Calculated properties

Sc₃Zr₄Tc₁₆Zn [P3m1] by r2SCAN meta-GGA → E_hull (compound itself excluded from the hull) 34 meV atom⁻¹, electronic density of states at the Fermi level N(E_F) 1.02 per eV per atom
Ti₂NbB₆ [P6/mmm] by r2SCAN meta-GGA → D_calc 5.35 g/cc, E_hull (compound itself excluded from the hull) 6 meV atom⁻¹, electronic density of states at the Fermi level N(E_F) 0.23 per eV per atom